clean (1̄11) face of ZrO₂ in the monoclinic phase, surface Zr atom (bonded to 6 O, and to F of the adsorbate; 1.6 Å below the adsorbate-free surface's top heavy atom; one of 2 alike) beside reacted ClF3 (split into ClF (on O and Zr) and 2 × F (on Zr)), adsorption density 0.75 nm⁻² by r²SCAN on r²SCAN+rVV10 geometries (remark: other products may be lower) => Bader charge on Zr in the ground state 2.67 e, Zr Bader charge (core-hole state, incl. hole charge) 2.74 e, max–min spread in initial-state Zr 3d5/2 chemical shifts among like atoms 0.16 eV